Simulation summary

Formula  Space group  Case  Functional  Remark  Result
non-crystalline InGaZnO4 formed by cooling at 3 kelvin per picosecond  -  O atom (bonded to 2 In and 1 Zn; 3.45 Å from the defect) at an O vacancy (charge +2; the missing O was bonded to 1 In, 1 Ga and 2 Zn; nearest metals Zn at 2.1 Å, Zn at 2.3 Å, In at 2.5 Å, Zn at 3.0 Å and Ga at 3.1 Å)  r2SCAN meta-GGA  such values missed their lab check; a learned potential made the glass; includes a lasting rearrangement of the glass  nuclear quadrupole coupling constant C_Q of ¹⁷O 4.94 MHz; quadrupolar asymmetry parameter ηQ 0.33
HfZn22  Fd-3m  -  RPBE//rev-vdW-DF2  not checked against measurements  Gibbs free energy of formation at 200 °C (harmonic approximation) -0.038 eV atom⁻¹; Gibbs free energy of formation at 300 °C (harmonic approximation) -0.037 eV atom⁻¹; Gibbs free energy of formation at 400 °C (harmonic approximation) -0.037 eV atom⁻¹
(101)-oriented α-cristobalite SiO2 with a single-silanol surface concentration of 4.9 × 10¹⁴ cm⁻²  -  Mo atom (in Cl2HMoO2; bonded to 2 O and 2 Cl, and to O of the surface) of the adsorbed product of the step O-MoOCl3* + H2O → O-MoOCl2(OH)* + HCl (earlier: MoOCl4 binds at O-H and loses Cl as HCl), adsorption density 0.61 nm⁻²  PBEsol ΔSCF on r²SCAN+rVV10 geometries  its lab check passed, but had no case like this; its calibration, in a metal, may not carry over; the product may have lower forms; less sure, as electrons probably drifted into a level that the hole pulls down; functionals disagree widely; less sure for a transition metal in a compound  Mo 3d5/2 XPS peak position on a binding-energy scale zeroed at the adsorbate-free surface's vacuum level and calibrated with one measured line 238.52 eV
α-Al2O3 (0001) (hydroxylated, bridging OH: 15.3 nm⁻²)  -  surface O atom (bonded to H and 2 Al, and to Sn of the adsorbate; donating 2 H bonds to O; 0.1 Å above the adsorbate-free surface's top heavy atom) beside reacted SnF4 (split into F3HOSn (with OH from the slab, on O) and F (on Al)), adsorption density 0.73 nm⁻²  r²SCAN on r²SCAN+rVV10 geometries  other products may be lower  ground-state q_Bader(O) -1.43 e; Bader atomic charge q(O) in the core-hole final state, hole charge counted -1.09 e